Computed values

gas-phase dissociation SbCl3(NHMe2)⁺ (in loosely held pieces) → SbCl2(NHMe2) + Cl⁺ by ωB97M-V//ωB97X-D3(BJ) (remark: not checked against measurements) => 0 K dissociation energy 8.37 eV